Calculated properties

cassiterite (SnO2), V_O–Zn_Sn complex / DFT-HSE06 / charge-state transition level (+/0) referenced to the VBM: 0.68 eV / charge-state transition level (+/0) under the CBM: 2.16 eV
tetragonal Ba3ZnON2 (P4/mmm), point defect K_Ba, at (0, 0, 0), Wyckoff 1a / DFT-HSE06 / charge-state transition level (0/-) referenced to the VBM: 0.00 eV / charge-state transition level (0/-) under the CBM: 1.29 eV
cubic ordered Cd0.25Zn0.75S (P-43m), point defect H_i / r2SCAN with HSE06 band edges / charge-state transition level (+/-) referenced to the VBM: 2.15 eV / charge-state transition level (+/-) under the CBM: 0.79 eV
Zn4P6N12S (I-43m), Zn vacancy / DFT-HSE06 / charge-state transition level (-/2-) referenced to the VBM: 1.49 eV / charge-state transition level (-/2-) under the CBM: 4.34 eV
monoclinic BaSi2O5 (C2/c), point defect V_O, at (0, 0.77, 0.25) on a 4e lattice site / r2SCAN with HSE06 band edges (remark: further charges may be stable) / charge-state transition level (2+/0) referenced to the VBM: 3.69 eV / charge-state transition level (2+/0) under the CBM: 2.88 eV
trigonal SrGeTeO6 (P312), point defect Li_Sr / r2SCAN with HSE06 band edges (remark: further charges may be stable) / charge-state transition level (0/-) referenced to the VBM: 1.54 eV / charge-state transition level (0/-) under the CBM: 3.59 eV
rhombohedral ordered Mg0.5Zn0.5Se (R3m), point defect Al_Mg / DD-RSH-CAM / charge-state transition level (+/0) referenced to the VBM: 3.54 eV / charge-state transition level (+/0) under the CBM: 0.04 eV
orthorhombic Al4CO4 (Cmc21), substitutional vanadium impurity at the Al site, at (0, 0.4, 0.08), Wyckoff 4a / DFT-HSE06 / charge-state transition level (2+/+) referenced to the VBM: 0.41 eV / charge-state transition level (2+/+) under the CBM: 4.78 eV / charge-state transition level (+/0) referenced to the VBM: 2.19 eV / charge-state transition level (+/0) under the CBM: 3.00 eV / charge-state transition level (0/-) referenced to the VBM: 5.03 eV / charge-state transition level (0/-) under the CBM: 0.16 eV
monoclinic CaH2P2O7 (C2/c), point defect C_O, at (0, 0.53, 0.25) on a 4e lattice site / r2SCAN with HSE06 band edges (remark: further charges may be stable) / charge-state transition level (4+/2+) referenced to the VBM: 1.58 eV / charge-state transition level (4+/2+) under the CBM: 6.12 eV / charge-state transition level (2+/0) referenced to the VBM: 2.93 eV / charge-state transition level (2+/0) under the CBM: 4.77 eV / charge-state transition level (0/-) referenced to the VBM: 3.15 eV / charge-state transition level (0/-) under the CBM: 4.54 eV
tetragonal BaSi2P2 (P42mc), point defect O_P / DFT-HSE06 / charge-state transition level (+/-) referenced to the VBM: 1.15 eV / charge-state transition level (+/-) under the CBM: 0.19 eV
chalcopyrite ZnGeP2, point defect V_P / DD-RSH-CAM / charge-state transition level (+/0) referenced to the VBM: 0.55 eV / charge-state transition level (+/0) under the CBM: 1.36 eV / charge-state transition level (0/-) referenced to the VBM: 0.92 eV / charge-state transition level (0/-) under the CBM: 0.99 eV
c-BN, C_N–C_B complex / PBE0 / charge-state transition level (+/0) referenced to the VBM: 0.45 eV
Ti2Ir2BiAs (Pm), C on As's site, site 1a at 0.99 0 0.51 / r2SCAN with HSE06 band edges (remark: further charges may be stable) / charge-state transition level (0/-) referenced to the VBM: 0.31 eV / charge-state transition level (0/-) under the CBM: 0.93 eV
cubic ordered GaAs0.875P0.125 (F-43m), point defect Mg_Ga, at (0.62, 0.62, 0.62) on a 16e lattice site / DFT-HSE06 / charge-state transition level (0/-) referenced to the VBM: 0.03 eV / charge-state transition level (0/-) under the CBM: 1.46 eV
inverse perovskite Sr3SnO, point defect Nd_Sr / r2SCAN+rVV10 with HSE06 band edges (remark: 4f levels left out) / charge-state transition level (+/0) referenced to the VBM: 0.16 eV / charge-state transition level (+/0) under the CBM: 0.00 eV
monoclinic InSbS (C2/m), point defect V_S / DFT-HSE06 (remark: further charges may be stable) / charge-state transition level (0/2-) referenced to the VBM: 1.25 eV / charge-state transition level (0/2-) under the CBM: 0.16 eV
titanite-type CaGe2O5 (C2/c), point defect N_O, crystallographic site 8f, atomic coordinates (0.19, 0.44, 0.93) / r2SCAN with HSE06 band edges / charge-state transition level (3+/2+) referenced to the VBM: 0.55 eV / charge-state transition level (3+/2+) under the CBM: 4.07 eV / charge-state transition level (0/-) referenced to the VBM: 2.12 eV / charge-state transition level (0/-) under the CBM: 2.51 eV
monoclinic HfO2 (P21/c), Sn on Hf's site / r2SCAN with HSE06 band edges (remark: further charges may be stable) / charge-state transition level (0/2-) referenced to the VBM: 4.38 eV / charge-state transition level (0/2-) under the CBM: 1.30 eV
24R-SiC (R3m), point defect Si_i / DFT-HSE06 (remark: further charges may be stable) / charge-state transition level (4+/2+) referenced to the VBM: 1.07 eV / charge-state transition level (4+/2+) under the CBM: 1.54 eV
hexagonal Li3P, point defect Cu_i / r2SCAN with HSE06 band edges / charge-state transition level (+/0) referenced to the VBM: 1.27 eV / charge-state transition level (+/0) under the CBM: 0.04 eV
tetragonal Al2CS (P-4m2), point defect Si_Al / r2SCAN with HSE06 band edges / charge-state transition level (+/0) referenced to the VBM: 1.15 eV / charge-state transition level (+/0) under the CBM: 0.04 eV
triclinic ZnC6H2O4N2·2H2O (P-1), point defect V_H, 2i position, fractional coordinates 0.2, 0.75, 0.64 / r2SCAN+rVV10 with HSE06 band edges (remark: further charges may be stable) / charge-state transition level (+/0) referenced to the VBM: 0.82 eV / charge-state transition level (+/0) under the CBM: 2.78 eV / charge-state transition level (0/-) referenced to the VBM: 3.55 eV / charge-state transition level (0/-) under the CBM: 0.05 eV
monoclinic AgMg2InSe4 (Cm), point defect Mg_In / DD-RSH-CAM (remark: further charges may be stable) / charge-state transition level (0/-) referenced to the VBM: 0.66 eV / charge-state transition level (0/-) under the CBM: 1.13 eV
rhombohedral InGeSe (R-3m), point defect Br_Se / DD-RSH-CAM / charge-state transition level (+/0) referenced to the VBM: 0.93 eV / charge-state transition level (+/0) under the CBM: 0.01 eV